Simulation summary

| compound | case | method | remark | ΔH_f at the electrode Fermi level vs. fcc Al and hcp Hf [eV] |
|---|---|---|---|---|
| Al on Hf's site in a stack of monoclinic HfO2(010) between TiN(001) electrodes | 8.5 Å from the electrode's outer plane at interface 1, in the monoclinic HfO2, at a site bonded to 7 O, 9.4×10¹³ per cm² | HSE | one site in one model; a hybrid's energy for a metal is a doubtful reference; not checked against measurements | 1.51 |